Q: What does HSE06 with spin-orbit coupling give for CdBe4Te5 (I-4)?
A: The HSE06 band gap including spin-orbit coupling is 2.43 eV, the spin-orbit split-off energy ΔSO (HSE06) is 0.997 eV, the VB-edge spin splitting Δv from HSE06 is 0.000 meV, the linear-in-k spin-splitting parameter of the valence band edge from HSE06 is 0.14 eV Å, the proportion of Rashba-type spin texture at the VB edge calculated with HSE06 is 0.00 % and the HSE06 VB-edge uniaxial spin fraction is 53 %.

Q: What does HSE06 with spin-orbit coupling give for Al₃InP₄ (P-43m, no. 215)?
A: The HSE06 band gap including spin-orbit coupling is 2.35 eV, the spin-orbit split-off energy ΔSO (HSE06) is 0.103 eV, the VB-edge spin splitting Δv from HSE06 is 0.000 meV, the HSE06 spin splitting at the conduction band minimum is 0.000 meV, the linear-in-k spin-splitting parameter of the conduction band edge from HSE06 is 0.00 eV Å and the relative weight of the Rashba component in the HSE06 conduction-band-edge spin texture is 0.00 %.